Calculated properties

| formula | space group | case | theory | remark | result | expt. |
|---|---|---|---|---|---|---|
| barium lanthanum tantalum oxide Ba2LaTaO6 | C2/m, No. 12 | uniaxially strained by +0.5% along [100] | r2SCAN | - | strain energy 0.162 meV atom⁻¹; uniaxial tensile stress (negative in compression) 0.795 GPa | - |
| InAlCl6 | C2 | - | EV93 | - | effective mass of electrons 1.13 m_0 | - |
| C4H10N2O2 | Pnma, No. 62 | +1.6% biaxial strain parallel to (100) | PBEsol+D3(BJ) | - | hole effective mass (harmonic mean over directions) 3.261 m_0 | - |
| NaBaLaBr6 | P3 | - | PBEsol | - | atomic volume 30 Å³/atom | - |
| Ga5NAs3P | R3m, No. 160 | - | PET-OMat-S (machine-learned potential) | - | wavenumber of the lowest-lying optical phonon at the Brillouin zone centre (negative if imaginary) 44.50 cm-1 | - |
| Y2InGaC2O2 | P3m1, No. 156 | - | PBEsol | - | hole effective mass (harmonic mean over directions) 0.559 m_0; Voigt–Reuss–Hill shear modulus 79.27 GPa; Hill Young's modulus E_H 201.1 GPa; second-order elastic constant C11 273.9 GPa; second-order elastic constant C12 78.24 GPa | - |
| vanadium nickel sulfide VNi4S4 | I-42m, No. 121 | - | r2SCAN+rVV10 | - | density of states N(E) averaged over approximately E_F ± 0.2 eV 1.008 states/eV per atom | - |
| Mn3Sn intermetallic | Fm-3m, No. 225 | - | HSE06 | not the ground state | density of states N(E) averaged over approximately E_F ± 0.2 eV 0.540 states/eV per atom; near-E_F spin polarization -64.09 %; maximum site-projected spin moment 4.245 μ_B | Mn3Sn (phase not stated): ordered moment 3 μB (for Mn, approximate, non-collinear 120 degree order) |
| Si2S3Se | P1 | P1 order | LDA | doubtful: it includes the strain energy of another functional's geometry | formation enthalpy -0.6 eV atom⁻¹ | - |
| niobium molybdenum sulfide NbMoS4 | - | sheet, ε_biax = +2% in plane | r2SCAN | - | density of states N(E) averaged over approximately E_F ± 0.2 eV 0.402 states/eV per atom; strain energy 11.52 meV atom⁻¹; avg. in-plane σ_2D (tension > 0) 2.987 N/m | - |
| Co4AgRu5 intermetallic | P4/mmm, No. 123 | uniaxial [100] strain of +2%, laterally clamped | PBEsol | doubtful | magnetic moment 0.4 μB/atom | - |
| cubic niobium-tin | - | -3% biaxial strain parallel to (110) | PBEsol+DMFT | - | calculated VBM–CBM gap 0.0 eV | unstrained Nb3Sn (A15, Pm-3n): band gap 0 eV (a metal, no gap) |